Simulation summary

the Bethe-Salpeter equation (on r2SCAN's bands, from G0W0's gap) gives B2 KCl (Pm-3m) (gap: G0W0) a computed first bright exciton energy (based on the G0W0 gap) of 7.64 eV.
the Bethe-Salpeter equation (on r2SCAN's bands, from G0W0's gap) predicts that pseudowollastonite-type barium metagermanate (gap: G0W0) has a computed first bright exciton energy (based on the G0W0 gap) of 5.91 eV.
the Bethe-Salpeter equation (on r2SCAN's bands, from G0W0's gap) predicts that TaScMg2O6 (R3, rhombohedral) (gap: G0W0) has a computed first bright exciton energy (based on the G0W0 gap) of 5.87 eV.
the Bethe-Salpeter equation (on r2SCAN's bands, from G0W0's gap) predicts that CsB(OH)4·2H2O (C2, monoclinic) (gap: G0W0) has a computed first bright exciton energy (based on the G0W0 gap) of 7.84 eV.